| formula | symmetry | case | method | remark | result |
|---|---|---|---|---|---|
| Ta | Im-3m | in biaxial tension in (110), equal strains in the plane, free along its normal | DFT-r2SCAN | past the first instability in r2SCAN | length of the most stretched Ta–Ta bond at 8% biaxial strain 3.567 Å; length of the most stretched Ta–Ta bond at 10% biaxial strain 3.633 Å; length of the most stretched Ta–Ta bond at 12% biaxial strain 3.699 Å; length of the most stretched Ta–Ta bond at 14% biaxial strain 3.765 Å |
| Dy2O3 | Ia-3 | C on Dy's site, on the 24d site with 6 O neighbours at a mean 2.28 Å | G0W0 from r2SCAN + r2SCAN relaxation energies | a charge may not be stable; the host's gap may be too narrow; a doubtful quasiparticle; not converged with the cell's size; not checked against measurements; 4f levels left out | (−1/−2) CTL above the VBM 5.52 eV |